Calculated properties

Calculations on Al₁₀CoTa (R3̄) with LAK yield a density of states within about 0.4 eV of the Fermi energy of 0.318 states/eV per atom. Experiment gives HfC (B1 NaCl, Fm-3m) a Young's modulus of 461 GPa (298 K). Experiment gives HfC (Fm-3m) a shear modulus of 179 GPa (ceramic, 298 K, self-bonded sintered compact). Calculations on zinc-blende hafnium monocarbide with LAK yield a VRH shear modulus G of 51.02 GPa, an isotropic Young's modulus in the Voigt–Reuss–Hill (VRH) scheme of 138.8 GPa, an elastic stiffness coefficient c11 of 201.0 GPa, an elastic stiffness coefficient c12 of 147.4 GPa and an elastic stiffness coefficient c44 of 78.37 GPa. With PET-OMat-S (machine-learned potential), we obtain for Ge₂SiZr (R3m) a volume per atom of 24.9 A^3/atom. With DFT (PBEsol), we obtain for AlN₄Sc₂Y (C2/m) a formation energy from the elements of -1.70 eV per atom.